We ran scalar-relativistic MP2 on an isolated neutral Ca–Rh atom pair (collision: head-on, energy: CM frame, electronic state: lowest found) (remark: not checked against measurements) and found that its r_min at 30 eV is 1.250 Å, its r_min at 100 eV is 1.015 Å, its r_min at 300 eV is 0.803 Å, its r_min at 1000 eV is 0.582 Å and its r_min at 3000 eV is 0.398 Å. We ran harmonic transition-state theory on rev-vdW-DF2 on the surface reaction CHCHCHCCHO* + O* ⟶ CCHCHCCHO* + OH* on the Ir(111) slab (remark: this method missed its lab check on barriers) and found that its log10 k_fwd (s⁻¹ per site, unit coverages) at 200 °C is -0.9, its log10 k_fwd (s⁻¹ per site, unit coverages) at 300 °C is 1.6, its log10 k_fwd (s⁻¹ per site, unit coverages) at 400 °C is 3.3 and its common logarithm of the rate constant of the back reaction in s⁻¹ per site, at 300 °C and unit coverages is 3.2. When the reaction MoO2Cl2 → MoOCl2* + O* at a full inhibitor layer of methanethiol (bound by MeSH → CH3S* + ½ H2; 7.8 per nm²) on clean Mo(110) surface (supercell area of 1.54 nm²) is calculated with r2SCAN+rVV10, the Bader net atomic charge of the reacting O at the saddle point is -1.11 e. We ran LAK on r2SCAN geometries on an O atom (bonded to 4 In at 2.11 to 2.59 Å) (the higher in coupling of 2 such) in amorphous form of In2O3 (pristine, quenched model 4) (remark: such values missed their lab check; a learned potential made the glass) and found that its C_Q (e²qQ/h) of ¹⁷O is 3.48 MHz.